Simulation summary

* NbMo, (100)-oriented slab, about 8 Å thick: DFT (PBEsol) density of states within about 0.2 eV of the Fermi energy 1.124 states/eV per atom
* cobalt, (0001)-oriented slab, about 14 Å thick, with Rh for the outermost Co: DFT (PBE) density of states within about 0.2 eV of the Fermi energy 1.109 states/eV per atom, spin polarization around the Fermi energy -36.21 %, maximum atom-resolved spin moment 1.814 Bohr magnetons
* MgSc2Ga2 [P4/mbm, #127], (100) face, 10.8 Å film: r2SCAN meta-GGA density of states within about 0.2 eV of the Fermi energy 0.821 states/eV per atom
* HfTaSi [Fmmm, #69], (110) face, 6.7 Å film: DFT (PBE) density of states within about 0.2 eV of the Fermi energy 0.995 states/eV per atom
* AgCuAl3 [P3m1, #156], (11-20) face, 6.3 Å film: PBE+D3(BJ) (remark: doubtful) density of states within about 0.2 eV of the Fermi energy 0.270 states/eV per atom
* Cu2TeSe [P-6m2], (11-20) surface, 10.1 Å film: DFT (PBEsol) density of states within about 0.2 eV of the Fermi energy 0.608 states/eV per atom
* WCu5 [P6_322, #182], (10-10) face, 7.7 Å film: DFT (PBE) density of states within about 0.2 eV of the Fermi energy 0.805 states/eV per atom
* Co2Cu [P2/m]: DFT (PBE) density of states within about 0.2 eV of the Fermi energy 1.083 states/eV per atom, spin polarization around the Fermi energy -70.79 %, maximum atom-resolved spin moment 1.647 Bohr magnetons
* NiCoS2 [P-3m1, #164], (10-10) face, 8.7 Å film: DFT-LDA density of states within about 0.2 eV of the Fermi energy 0.906 states/eV per atom
* NbSeTe [P6_3mc, #186], 2D sheet, 3 layers: DFT-LDA density of states within about 0.2 eV of the Fermi energy 1.033 states/eV per atom
* Ti [Fm-3m], (110) surface, 10.0 Å film: r2SCAN meta-GGA density of states within about 0.2 eV of the Fermi energy 1.329 states/eV per atom
* Ta2WSi6 [C222, #21], (001) face, 6.5 Å film: r2SCAN meta-GGA density of states within about 0.2 eV of the Fermi energy 0.727 states/eV per atom
* CoCuSi2 [Pmn21], (100) surface, 10.2 Å film: DFT (PBEsol) density of states within about 0.2 eV of the Fermi energy 0.457 states/eV per atom
* TiTaGe2 [Amm2, #38]: DFT (PBE) density of states within about 0.2 eV of the Fermi energy 0.461 states/eV per atom, avg. Fermi velocity v_F 5.904 10⁵ m/s
* AuSn4 [Ccce, #68]: DFT-LDA density of states within about 0.2 eV of the Fermi energy 0.412 states/eV per atom
* HfVN2 [P-6m2, #187], (11-20) face, 5.9 Å film: DFT (PBE) density of states within about 0.2 eV of the Fermi energy 0.691 states/eV per atom